Simulation summary

formula; case; functional; remark; result
H-elimination step cyclo[CH(CH2CH3)CH2CH2CH2CH2]* → cyclo[C(CH2CH3)CH2CH2CH2CH2]* + H* on an Mo(110) slab; -; harmonic transition-state theory on RPBE//rev-vdW-DF2; -; "log10 of the backward rate constant in s⁻¹ (300 °C, per site at unit coverages) 5.1; log10 of the reaction probability per collision from the gas (300 °C) -17.4"
AlH3F* dissociation to AlH3* + F* on the (110) face of the γ phase of TiAl, Al-terminated; -; harmonic transition-state theory on RPBE//rev-vdW-DF2; the barrier may be far too high, as the path may not begin at the reactant's lowest pose; log10 of the backward rate constant in s⁻¹ (300 °C, per site at unit coverages) 11.3
CH2OH* → HCHO* + H* on the Si-terminated (10-11) surface of hexagonal MoSi2; -; harmonic transition-state theory on RPBE//rev-vdW-DF2; -; log10 of the backward rate constant in s⁻¹ (300 °C, per site at unit coverages) 0.1
the reaction TaBr5* + Al* → TaBr4* + AlBr* on Al-terminated Al3Ta(110); -; harmonic transition-state theory on RPBE//rev-vdW-DF2; "the surface itself rearranges; the saddle has no imaginary mode on a rigid slab; a lower path, on which other bonds change too, may exist; further bonds break past the saddle"; log10 of the backward rate constant in s⁻¹ (300 °C, per site at unit coverages) -1.7
decomposition of surface-bound CF2O to surface-bound CFO and fluorine adatom on Rh(111); -; harmonic transition-state theory on RPBE//rev-vdW-DF2; no saddle was found on the path; "log10 of the backward rate constant in s⁻¹ (300 °C, per site at unit coverages) 7.1; log10 of the reaction probability per collision from the gas (300 °C) -7.1"
chlorine transfer from adsorbed SiCl3N(C(CH3)(NCH3))(CH3) to the Si-terminated (111) face of NiSi2 (forming SiCl2N(C(CH3)(NCH3))(CH3)* + Cl*); -; harmonic transition-state theory on optB88-vdW//rev-vdW-DF2; "the same calculation in rev-vdW-DF2 missed its lab check on barriers; the saddle is mainly another motion than the bond's breaking"; "log10 of the backward rate constant in s⁻¹ (300 °C, per site at unit coverages) -0.8; log10 of the reaction probability per collision from the gas (300 °C) -3.5"
decomposition of surface-bound SiH2Cl2 to surface-bound SiH2Cl and chlorine adatom on Ir(111); -; harmonic transition-state theory on r²SCAN+rVV10//rev-vdW-DF2; "the same calculation in rev-vdW-DF2 missed its lab check on barriers; it probably has a faster way to split; only an estimate, as no saddle converged; a reactant or product has no intact minimum"; log10 of the backward rate constant in s⁻¹ (300 °C, per site at unit coverages) -1.8
splitting of chemisorbed SiH3CH3 into adsorbed SiH2CH3 and a hydrogen adatom on Si-terminated TaSi2(10-12); -; harmonic transition-state theory on r²SCAN+rVV10//rev-vdW-DF2; "the same calculation in rev-vdW-DF2 missed its lab check on barriers; a reactant or product has no intact minimum"; log10 of the backward rate constant in s⁻¹ (300 °C, per site at unit coverages) 6.6
reaction CH3* → CH2* + H* on Al-terminated RuAl(100) precovered with 5.6 CH3 per nm²; 1.07 nm² surface supercell; harmonic transition-state theory on RPBE//rev-vdW-DF2; -; log10 of the backward rate constant in s⁻¹ (300 °C, per site at unit coverages) 4.9
reaction TiCp2* + H* → Ti(Cp)* + CpH* on Al-terminated Al3Ti(110); -; harmonic transition-state theory on RPBE//rev-vdW-DF2; "a lower path, on which other bonds change too, may exist; the barrier may be far too high, as the path may not begin at the reactant's lowest pose; the path may not begin at the reactant's pose; DFT didn't follow the whole path"; log10 of the backward rate constant in s⁻¹ (300 °C, per site at unit coverages) 0.9
CO(a) → C(a) + O(a) over the Al/Sc-terminated Al3Sc(111) facet; -; harmonic transition-state theory on optB88-vdW//rev-vdW-DF2; "the same calculation in rev-vdW-DF2 missed its lab check on barriers; an adsorbed atom has sunk below the surface; no saddle, as the path falls straight to the products"; log10 of the backward rate constant in s⁻¹ (300 °C, per site at unit coverages) -12.4
CH2CHCC* -> CHCHCC* + H* on PtSi(011) with Si termination, in the b < a < c setting; -; harmonic transition-state theory on rev-vdW-DF2; this method missed its lab check on barriers; log10 of the backward rate constant in s⁻¹ (300 °C, per site at unit coverages) 1.4
the reaction Al(CH3CH(CH2)CH3)3* + IrCl(CO)3* → Al(CH3CH(CH2)CH3)3Cl* + Ir(CO)3* on Al/Ir-terminated IrAl(110); -; harmonic transition-state theory on RPBE//rev-vdW-DF2; "a bond is so stretched that an adsorbate may be little more than its pieces; only an estimate, as no saddle converged"; log10 of the backward rate constant in s⁻¹ (300 °C, per site at unit coverages) 0.4
SiI3CH3* dissociation to CH3* and SiI3* on the silicon-terminated (021) surface of C49-phase TiSi2 (a < c < b setting); -; harmonic transition-state theory on r²SCAN+rVV10//rev-vdW-DF2; "the same calculation in rev-vdW-DF2 missed its lab check on barriers; the surface itself rearranges; an adsorbate has partly split; a lower path, on which other bonds change too, may exist; only an estimate, as no saddle converged"; log10 of the backward rate constant in s⁻¹ (300 °C, per site at unit coverages) -1.9
*SiH3Cl → *SiH2Cl + *H on the Co/Si-terminated CoSi2(110) facet; -; harmonic transition-state theory on RPBE//rev-vdW-DF2; "it probably has a faster way to split; the saddle is mainly another motion than the bond's breaking"; "log10 of the backward rate constant in s⁻¹ (300 °C, per site at unit coverages) 5.6; log10 of the reaction probability per collision from the gas (300 °C) -5.4"
SiH3SiH2* → SiH3* + SiH2* on Si-terminated RhSi(011) (MnP type, lattice parameters b < a < c); -; harmonic transition-state theory on r²SCAN+rVV10//rev-vdW-DF2; "the same calculation in rev-vdW-DF2 missed its lab check on barriers; the saddle has no imaginary mode on a rigid slab; the saddle is mainly another motion than the bond's breaking"; log10 of the backward rate constant in s⁻¹ (300 °C, per site at unit coverages) 3.4
surface reaction O2(ad) → 2 O(ad) on Ru(0001) with coadsorbed acetylacetonate (acac) at 2.5 nm⁻²; 1.59 nm² cell, acac: acetylacetonate; harmonic transition-state theory on rev-vdW-DF2; "this method missed its lab check on clean surfaces' barriers; the barrier may be far too high, as the top wasn't joined to the reactant; no saddle, as the path falls straight to the products"; log10 of the backward rate constant in s⁻¹ (300 °C, per site at unit coverages) -19.4
the reaction PO* → O* + P* on Si-terminated NbSi2(10-12); -; harmonic transition-state theory on RPBE//rev-vdW-DF2; the surface itself rearranges; log10 of the backward rate constant in s⁻¹ (300 °C, per site at unit coverages) -1.8
reaction tmeda* → CH3N(CH3)CH2CHN(CH3)CH3* + H* on Al/Co-terminated CoAl(110); tmeda: tetramethylethylenediamine; harmonic transition-state theory on RPBE//rev-vdW-DF2; the barrier may be too low, as DFT didn't follow the whole path; "log10 of the backward rate constant in s⁻¹ (300 °C, per site at unit coverages) 4.9; log10 of the reaction probability per collision from the gas (300 °C) -13.6"
*AlFI → *AlI + *F on the Al/Rh-terminated RhAl(110) facet; -; harmonic transition-state theory on r²SCAN+rVV10//rev-vdW-DF2; the same calculation in rev-vdW-DF2 missed its lab check on barriers; log10 of the backward rate constant in s⁻¹ (300 °C, per site at unit coverages) 9.8
*Ta(NH)I3 + *H → *Ta(NH)I2 + *HI step over N-terminated ε-phase TaN(10-11); -; harmonic transition-state theory on RPBE//rev-vdW-DF2; "probably too high; only an estimate, as no saddle converged; a reactant or product has no intact minimum"; log10 of the backward rate constant in s⁻¹ (300 °C, per site at unit coverages) 0.7
the reaction W((CH3)3CN)* → W* + (CH3)3CN* on W(110); -; harmonic transition-state theory on RPBE//rev-vdW-DF2; "the saddle has no imaginary mode on a rigid slab; the path may not begin at the reactant's pose"; log10 of the backward rate constant in s⁻¹ (300 °C, per site at unit coverages) 2.1
reaction AlI2* + CuI* → AlI3* + Cu* on the Al-terminated θ-CuAl2(001) surface; -; harmonic transition-state theory on r²SCAN+rVV10//rev-vdW-DF2; "the same calculation in rev-vdW-DF2 missed its lab check on barriers; the surface itself rearranges; the saddle is only one stage's, and another may be higher; DFT didn't follow the whole path"; log10 of the backward rate constant in s⁻¹ (300 °C, per site at unit coverages) 9.5
the reaction SiBr3CH3* → SiBr2CH3* + Br* on Si-terminated tetragonal WSi2(112); -; harmonic transition-state theory on RPBE//rev-vdW-DF2; -; "log10 of the backward rate constant in s⁻¹ (300 °C, per site at unit coverages) -6.1; log10 of the reaction probability per collision from the gas (300 °C) -13.2"